1. tetragonal selenious anhydride (SeO2) (space group P4_2/mbc, #135), +6.75% shear strain between [110] and [001]: B3LYP theoretical smallest direct gap 5.583 eV, median energy of optical excitations 8.936 eV
2. tetragonal Cs2Ca2PAs (space group P4mm, #99): r2SCAN optical absorption threshold at 10 per micron 2.575 eV, reflectance (589 nm) 23.57 %, refractive index at 589 nm 2.887, extinction coefficient at 589 nm 0.023, refractive index at 193 nm 1.081, extinction coefficient at 193 nm 1.055
3. C3H8ClNO4 (space group P21/c), at 2 GPa: HSE06+D3 theoretical smallest direct gap 8.422 eV
4. cubic Ga4As3N (space group Pm-3m, #221): MS-B86bl volume 17 Å^3/atom